{"compound": "Lu6WO12", "space_group": "R-3, rhombohedral", "system": "H_i center", "method": "r²SCAN with HSE06 band edges", "transition level above valence band (+1/0) [eV]": 3.29, "transition level below conduction band (+1/0) [eV]": 1.03}
{"compound": "21R-SiC", "system": "C_i center", "method": "hybrid DFT (HSE06)", "transition level above valence band (+2/+1) [eV]": 0.73, "transition level below conduction band (+2/+1) [eV]": 2.01, "transition level above valence band (+1/0) [eV]": 1.57, "transition level below conduction band (+1/0) [eV]": 1.16}
{"compound": "CaO2", "space_group": "C2/c, monoclinic", "system": "H_i center", "method": "hybrid DFT (HSE06)", "remark": "further charges may be stable", "transition level above valence band (+1/0) [eV]": 0.70, "transition level below conduction band (+1/0) [eV]": 4.47, "transition level above valence band (0/-1) [eV]": 1.00, "transition level below conduction band (0/-1) [eV]": 4.17}
{"compound": "polar orthorhombic ZrO2", "system": "Si_Zr center", "method": "hybrid DFT (HSE06)", "transition level above valence band (+4/+2) [eV]": 0.87, "transition level below conduction band (+4/+2) [eV]": 4.63, "transition level above valence band (+2/0) [eV]": 1.23, "transition level below conduction band (+2/0) [eV]": 4.28, "transition level above valence band (0/-1) [eV]": 4.88, "transition level below conduction band (0/-1) [eV]": 0.62}
{"compound": "AgTaO3", "space_group": "R-3c, rhombohedral", "system": "H_i center", "method": "hybrid DFT (HSE06)", "transition level above valence band (+1/0) [eV]": 3.37, "transition level below conduction band (+1/0) [eV]": 0.00}
{"compound": "BaNdGaO4", "space_group": "P212121, orthorhombic", "system": "N_O center, site 4a at 0.16 0.75 0.47", "method": "DD-RSH-CAM", "remark": "4f levels left out", "transition level above valence band (+3/+2) [eV]": 1.72, "transition level below conduction band (+3/+2) [eV]": 5.02, "transition level above valence band (0/-1) [eV]": 3.24, "transition level below conduction band (0/-1) [eV]": 3.51}
{"compound": "ZnGaON", "space_group": "Pca21, orthorhombic", "system": "V_Zn center", "method": "hybrid DFT (HSE06)", "transition level above valence band (-1/-2) [eV]": 1.92, "transition level below conduction band (-1/-2) [eV]": 0.76}
{"compound": "YWN3", "space_group": "C2/c, monoclinic", "system": "W_i center", "method": "hybrid DFT (HSE06)", "remark": "further charges may be stable", "transition level above valence band (+2/+1) [eV]": 2.02, "transition level below conduction band (+2/+1) [eV]": 1.36, "transition level above valence band (+1/0) [eV]": 2.24, "transition level below conduction band (+1/0) [eV]": 1.14}
{"compound": "B2CS", "space_group": "I-42d", "system": "S vacancy", "method": "hybrid DFT (HSE06)", "remark": "further charges may be stable", "transition level above valence band (+2/+1) [eV]": 0.39, "transition level below conduction band (+2/+1) [eV]": 1.83, "transition level above valence band (+1/0) [eV]": 0.88, "transition level below conduction band (+1/0) [eV]": 1.34}
{"compound": "Ag4P2S7", "space_group": "C2/c, monoclinic", "system": "V_Ag center, site 8f at 0.04 0.22 0.05", "method": "r²SCAN with HSE06 band edges", "transition level above valence band (0/-1) [eV]": 0.12, "transition level below conduction band (0/-1) [eV]": 2.78}
{"compound": "MgHg2Se3", "space_group": "Imm2, orthorhombic", "system": "La_Hg center", "method": "hybrid DFT (HSE06)", "transition level above valence band (+1/0) [eV]": 0.97, "transition level below conduction band (+1/0) [eV]": 0.00}
{"compound": "Bi3Ga5O12", "space_group": "Ia-3d, cubic", "system": "Sn_Bi center", "method": "hybrid DFT (HSE06)", "transition level above valence band (+1/-1) [eV]": 2.34, "transition level below conduction band (+1/-1) [eV]": 2.07}